ordered Mg0.75Zn0.25Se (space group Pmn2_1) was studied in HSE06, where its calculated least direct gap equals 3.31 eV, its density equals 3.69 g/cm³ and its energy above competing phases equals 8 meV/atom.